Simulation summary

amorphous ternary oxide containing gallium and zinc in a mole ratio of 2 to 1, Ga atom (bonded to 5 O; to 4 O without the defect; 3.91 Å from the defect) at an O vacancy holding two H (charge 0; as two H on metals; the missing O was bonded to 2 Ga and 2 Zn; nearest metals Ga at 2.2 Å, Ga at 2.4 Å, Zn at 2.5 Å, Zn at 2.6 Å and Ga at 3.6 Å); r2SCAN (remark: not checked against measurements; a learned potential made the glass; with the core hole its sign may differ); initial-state Ga 1s binding-energy shift (relative to its element's mean in the defect-free film): 0.34 eV; initial-state Ga 1s binding-energy shift (relative to the same atom without the defect): -0.23 eV